{"formula": "Mo monomer on Co(0001) with a quarter of the first-layer atoms replaced by Sb", "xc": "RPBE", "remark": "the added element's arrangement is assumed", "distance to the nearest Co atom (at the easiest hop's saddle) [Å]": 2.14, "height above the clean surface's outermost atom (at the easiest hop's saddle) [Å]": 0.78, "Bader charge (at the easiest hop's saddle) [e]": 0.37, "magnitude of its Hirshfeld spin moment (at the easiest hop's saddle) [μB]": 0.82}